Compound	Case	Method	Remark	Mean reaction energy (from zero up to this coverage) [eV]
O-adsorbed cubic TaN(100) (θ = 7.8 O/nm², initially adsorbate-free surface)	reaction H2O(g) → O(surface) + H2(g), 0.77 nm² slab cell	r2SCAN+rVV10	not checked against measurements; a rebuilt layer, which a real surface needn't reach; r2SCAN+rVV10's magnetism here may be an artefact; the starting surface has a lower form	-1.92